[HSE06] monoclinic ZrO2, Cl–O complex (Cl_O–O_i), charge -2, spin 1/2, on the O site with 3 Zr at a mean 2.09 Å, about C1 symmetry, nucleus: Zr with 6 O at 2.11 to 2.28 Å and 1 Cl at 2.48 Å, with the most spin (remark: hardly checked against measurements for such a metal; much of the isotropic part may be the PAW potential's error; the isotropic part is numerically unsure by about 3 MHz; the orbital term is left out, and may be large; the isotropic part lacks core polarization): isotropic hyperfine parameter a for zirconium-91 = 71.8 MHz
[harmonic transition-state theory on rev-vdW-DF2] the reaction Ir(CH2CHCH2)3* + O* → Ir(CH2CHCH2)2* + CH2CH(CH2)O* on Ir(100) (remark: this method missed its lab check on barriers; only an estimate, as no saddle converged): lg(kf/s⁻¹) at 200 °C, site-normalised, unit coverages = 8.8, lg(kf/s⁻¹) at 300 °C, site-normalised, unit coverages = 9.5, lg(kf/s⁻¹) at 400 °C, site-normalised, unit coverages = 10.0, log10 kb (s⁻¹ per site, unit coverages) at 300 °C = -23.5